DFT results

With optB86b-vdW, we obtain for CaMg4Ge3 in P4/mmm a near-Fermi-level density of states (DOS, window half-width ≈ 0.4 eV) of 0.210 states/eV per atom.
With LDA, we obtain for Au(Cu) in Cu4Nb5Si4 in No. 87 (25% Au doping) a near-Fermi-level density of states (DOS, window half-width ≈ 0.4 eV) of 0.359 states/eV per atom.
With PBEsol, we obtain for As(Ag) in α′-Ag3In in No. 221 (substitution level 1/24) a near-Fermi-level density of states (DOS, window half-width ≈ 0.4 eV) of 0.308 states/eV per atom.
Calculations on Sn(Al) in AlCu4Sc in No. 216 (substitution level 1/4) with PBEsol yield a near-Fermi-level density of states (DOS, window half-width ≈ 0.4 eV) of 0.278 states/eV per atom.
With r2SCAN+D3(BJ), we obtain for O(N) in CHf2NZr2 in No. 65 (substitution level 1/4) a near-Fermi-level density of states (DOS, window half-width ≈ 0.4 eV) of 0.465 states/eV per atom.
With PBEsol, we obtain for Fe substituting for Cr in Hf2TiCrN4 in I-4m2 (1 in 4) a near-Fermi-level density of states (DOS, window half-width ≈ 0.4 eV) of 0.430 states/eV per atom, a spin polarization around the Fermi energy of 5.33 % and a maximum atom-resolved spin moment of 2.847 Bohr magnetons.
Calculations on Al5Ni4Ru in No. 123 with r2SCAN+SOC yield a near-Fermi-level density of states (DOS, window half-width ≈ 0.4 eV) of 0.432 states/eV per atom.
Calculations on Hf2TaIr in P4/mmm with r2SCAN yield a near-Fermi-level density of states (DOS, window half-width ≈ 0.4 eV) of 0.787 states/eV per atom.